Q: What does DFT (r2SCAN) give for a B2 YAu(211) slab [Pm-3m]?
A: The surface energy per unit area is 1.11 J m-2.

Task: estimate the DFT (r2SCAN) result for a β-Li₂TiO₃(13-3) slab.
Answer: surface energy per unit area 0.86 J m-2

Task: estimate the DFT (r2SCAN) result for a Li1 Nd1 S1 Se1(10-17) slab [R3m].
Answer: surface energy per unit area 0.43 J m-2

Q: What does DFT (r2SCAN) give for an Al1 V4(001) slab [I4/mmm]?
A: The surface energy per unit area is 2.12 J m-2.

Q: What does DFT (r2SCAN) give for the (170) surface of WMoB [Cmcm]?
A: The surface energy per unit area is 3.29 J m-2.

Task: estimate the DFT (r2SCAN) result for a L12 Zr₃Al(111) slab.
Answer: surface energy per unit area 1.81 J m-2

Task: estimate the DFT (r2SCAN) result for an In1 Mg1 Sc1(10-10) slab [P3m1].
Answer: surface energy per unit area 1.08 J m-2

Q: What does DFT (r2SCAN) give for an Os2 Y1(111) slab [Fd-3m] (another cut)?
A: The surface energy per unit area is 2.24 J m-2.

Task: estimate the DFT (r2SCAN) result for the (001) surface of Ir3PdP [P4/nmm].
Answer: surface energy per unit area 1.42 J m-2

Q: What does DFT (r2SCAN) give for an Os3 Pd4 Re5(0001) slab [R3m]?
A: The surface energy per unit area is 1.37 J m-2.

Q: What does DFT (r2SCAN) give for a Mo3 V1(101) slab [P4/mmm]?
A: The surface energy per unit area is 3.34 J m-2.

Q: What does DFT-PBE give for the (110) surface of La2Sb [I4/mmm]?
A: The surface energy per unit area is 0.77 J m-2.

Task: estimate the DFT (r2SCAN) result for a B4 Os3 Pa2 Ru3(10-11) slab [P6/mmm].
Answer: surface energy per unit area 2.53 J m-2

Task: estimate the DFT (r2SCAN) result for an Ir2 Nb1 Os1(101) slab [P4/mmm].
Answer: surface energy per unit area 3.24 J m-2

Q: What does DFT (r2SCAN) give for an Al2 La1 Zn2(100) slab [I4/mmm]?
A: The surface energy per unit area is 1.29 J m-2.

Q: What does DFT (r2SCAN) give for an alpha-MoSi₂(001) slab?
A: The surface energy per unit area is 2.46 J m-2.

Q: What does DFT (r2SCAN) give for a Ga1 La1 Mg1(20-21) slab [P-62m]?
A: The surface energy per unit area is 1.05 J m-2.

Q: What does DFT (r2SCAN) give for an Al1 Mo1 Ti2(110) slab [I4/mmm]?
A: The surface energy per unit area is 2.48 J m-2.

Task: estimate the r2SCAN+D4 result for the (0001) surface of HfNCl [R-3m].
Answer: surface energy per unit area 0.09 J m-2

Q: What does DFT (r2SCAN) give for the (111) surface of YRu2 [Fd-3m] (another cut)?
A: The surface energy per unit area is 1.98 J m-2.

Q: What does DFT (r2SCAN) give for a B1 Nb1 Rh3(110) slab [Pm-3m] (remark: perhaps lowered by a distortion)?
A: The surface energy per unit area is 1.48 J m-2.

Q: What does DFT (r2SCAN) give for a Nd2 S2 Te1(0001) slab [P-3m1]?
A: The surface energy per unit area is 0.49 J m-2.

Q: What does DFT (r2SCAN) give for a Li3 Lu1 Nd2 S4 Se2(01-14) slab [P-3m1]?
A: The surface energy per unit area is 0.46 J m-2.

Q: What does DFT (r2SCAN) give for the (101) surface of YReSi [Pnma]?
A: The surface energy per unit area is 1.47 J m-2.

Task: estimate the DFT (r2SCAN) result for the (130) surface of β-MoB [Cmcm].
Answer: surface energy per unit area 2.77 J m-2

Task: estimate the DFT (r2SCAN) result for the (100) surface of orthorhombic CaCl2 [Pnnm] (remark: perhaps lowered by a distortion).
Answer: surface energy per unit area 0.31 J m-2

Q: What does DFT (r2SCAN) give for the (110) surface of ScNi2Zn [Fm-3m] (no spin)?
A: The surface energy per unit area is 1.51 J m-2.

Task: estimate the DFT (r2SCAN) result for a Mo1 V1 W1(010) slab [Fmm2].
Answer: surface energy per unit area 3.16 J m-2

Q: What does DFT (r2SCAN) give for a Nb1 V2(110) slab [Fd-3m]?
A: The surface energy per unit area is 2.74 J m-2.

Task: estimate the r2SCAN+D4 result for a Br1 N1 Th1(001) slab [P4/nmm].
Answer: surface energy per unit area 0.18 J m-2

Q: What does DFT (r2SCAN) give for the (10-10) surface of SmMgIn [P-62m]?
A: The surface energy per unit area is 1.21 J m-2.

Q: What does DFT (r2SCAN) give for the (111) surface of ZrNbRe2 [Fm-3m]?
A: The surface energy per unit area is 3.09 J m-2.